Simulation summary

| Formula | Symmetry | System | Theory | Result |
|---|---|---|---|---|
| cubic Mo (molybdenum) | Im-3m, no. 229 | substitutional Si on the Mo site at the 1/2⟨111⟩ screw dislocation, Burgers vector b = 1/2⟨111⟩, ξ = ⟨111⟩, linear defect density of 1 per 8.1 Å | PBEsol | dNN(Si) at the dislocation core 2.59 Å; Löwdin charge on Si at the dislocation core -0.36 e; distance from the dislocation core center to the most stable site 1.6 Å; excess Voronoi volume of its most stable site in the clean dislocation core 3.3 % |
| hexagonal GaN (gallium nitride) | P63mc, no. 186 | Si replacing N at the I1 fault, (0001) plane,, in the q = -1 charge state | r²SCAN | dNN(Si), site closest to fault plane 2.19 Å; Si nearest-neighbour distance far from the fault plane 2.189 Å |
| cubic Al (aluminum) | Fm-3m, no. 225 | substitutional Si on the Al site at the 1/2⟨110⟩ 60° dislocation, b = 1/2⟨110⟩, ξ ∥ ⟨110⟩, (111) glide plane, defect repeated periodically every 8.5 Å along the line | PBEsol | dNN(Si) in the bulk 2.82 Å; Lowdin charge of Si, bulk 0.04 e |
| cubic Rh (rhodium) | Fm-3m, no. 225 | substitutional Si (Rh site) at the 1/2⟨110⟩ dislocation of edge character, b = 1/2⟨110⟩, ξ ∥ ⟨112⟩, (111) glide plane, defect repeated periodically every 9.3 Å along the line | PBEsol | dNN(Si) in the bulk 2.65 Å; Lowdin charge of Si, bulk -0.23 e |
| cubic GaAs (gallium arsenide) | F-43m, no. 216 | Si_Ga at the Ga core of the 90° Shockley partial dislocation, Burgers vector 1/6⟨112⟩, line along ⟨110⟩, glide plane (111), core structure: glide set, with the double-period reconstruction, one defect per 16.0 Å of line | r²SCAN | d_min(Si–X) in bulk, X = any neighboring atom, charge state +1 2.4 Å; Lowdin charge of Si, bulk defect in charge state +1 0.38 e |
| AlN | P63mc | Si on Al's site at the threading edge (a-type) dislocation, Burgers vector 1/3⟨11-20⟩, line along [0001], glide plane (1-100), core structure: 4 ring, one defect per 10.0 Å of line | r²SCAN | Si nearest-neighbour distance at the dislocation core (q = +1) 1.71 Å; Löwdin Q(Si), core site, charge state +1 1.47 e; distance from the dislocation core center to the most stable site, q = +1 2.4 Å; excess Voronoi cell volume in the defect-free core at its preferred segregation site (charge state +1) -8.9 % |
| cubic InP (indium phosphide) | F-43m, no. 216 | Si_In at the In core of the 90° Shockley partial dislocation, Burgers vector 1/6⟨112⟩, line along ⟨110⟩, glide plane (111), core structure: glide set, with the double-period reconstruction, one defect per 16.7 Å of line | r²SCAN | d_min(Si–X) in bulk, X = any neighboring atom, charge state +1 2.31 Å; Lowdin charge of Si, bulk defect in charge state +1 0.48 e |